Simulation summary

HgZnC4N4S4 (P1), neutral N vacancy, 28-atom cell by DFT (LDA) -> total spin moment per cell 1 Bohr magnetons, largest on-site spin moment 0.449 Bohr magnetons
cubic F6NaRb2Ru (Fm-3m, No. 225), neutral interstitial F (F_i), supercell size: 30 atoms by DFT-PBEsol -> maximum host-atom displacement Δr_max 1.085 Å
trigonal Pb2S2SeSn (P-3m1, No. 164) by DFT-PBEsol -> formation enthalpy -0.5 eV per atom
rhombohedral FeLiO6Pb2 (R3, No. 146) by TPSS -> DOS within ~0.4 eV of E_F 0.286 states/eV per atom, spin polarisation of the electronic states near the Fermi level -70.48 %, largest on-site spin moment 1.291 Bohr magnetons
cubic WZn6 (Fm-3m, No. 225), Cr at the W position (Cr_W), 1 out of 4 by DFT (LDA) -> spin polarisation of the electronic states near the Fermi level -34.42 %, largest on-site spin moment 1.565 Bohr magnetons
orthorhombic AsIn7P6 (Imm2, No. 44), Ge at the In position (Ge_In) (site 3 of 4), 1 out of 14 by DFT-PBEsol (remark: doubtful) -> substitutional energy 1.0 eV
orthorhombic Ga3GeSr4 (Pmm2, No. 25), Ca at the Sr position (Ca_Sr) (next to 5 Ga and 2 Ge), 1 out of 16 by DFT-r2SCAN -> length of lattice vector a 4.344 Å, unit-cell edge length b 4.726 Å, length of lattice vector c 11.81 Å, average distance from the dopant site to its 7 nearest neighbors 3.329 Å, relative change in volume per atom -0.905 %
Hf2TiGe2 (P4/mbm), neutral C interstitial, 30-atom cell, from the pure elements by AM05 (remark: doubtful: it includes the strain energy of another functional's geometry) -> formation enthalpy -1.5 eV
cubic Pb3Y (Pm-3m, No. 221) by DFT-HSE06 -> DOS within ~0.4 eV of E_F 0.522 states/eV per atom
cubic CoIrSiTi (F-43m, No. 216), (110) surface plane, 4.2-Å-thick slab by r2SCAN+SOC (remark: not the ground state) -> calculated band gap 0.0 eV
tetragonal Al4Au3MgSr2 (P-4m2, No. 115), neutral interstitial Sr (Sr_i), supercell size: 30 atoms, reference: pure elements by SevenNet-0 (machine-learned potential) -> formation enthalpy 2.4 eV
orthorhombic NbNi2Ti (Imma, No. 74) by PET-OMat-S (machine-learned potential) -> modulus of rigidity (Hill average) 58.96 GPa, aggregate Young's modulus Y (VRH) 157.9 GPa, ω_max(Γ) of the simulation cell 264.0 1/cm, mixing energy relative to TiNi and NbNi in the P4/nmm structure -27.69 meV atom⁻¹, ν (Hill average) 0.339, longitudinal sound velocity v_l (polycrystalline) 5.649 km s⁻¹